First-principles data

formula	space group	system	functional	result
Ni2Si	Fm-3m	on the lattice of Ir2Si	r²SCAN	electronic DOS in a window of about ±0.2 eV centered on the Fermi energy 0.586 states/eV per atom; average Fermi velocity 5.086 10⁵ m/s; spin polarization P close to the Fermi level 21.18 %; largest on-site spin moment 0.199 μ_B
MgPtCu₄	F-43m, no. 216	-	HSE06	electronic DOS in a window of about ±0.2 eV centered on the Fermi energy 0.252 states/eV per atom